gaseous RhBr3 by r2SCAN-D4//PBE0-D3(BJ) (remark: a ground state's spin is unsure) => triplet energy relative to the singlet state -15.2 kJ mol⁻¹, energy of the quintet relative to the singlet -2.6 kJ/mol
gaseous RuO(dmbd)(CO)2, dmbd: 2,3-dimethylbutadiene by PBE0-D3(BJ)//ωB97X-D3(BJ) => relative energy of the triplet state (singlet taken as zero) 12.8 kJ mol⁻¹
gaseous TaEt3 by ωB97M(2)//PBE0-D3(BJ) (remark: a ground state's spin is unsure) => triplet energy relative to the singlet state 12.7 kJ mol⁻¹
gaseous Ru(SiH3)Cp by PBE0-D3(BJ)//ωB97X-D3(BJ) => relative energy of the triplet state (singlet taken as zero) 44.7 kJ mol⁻¹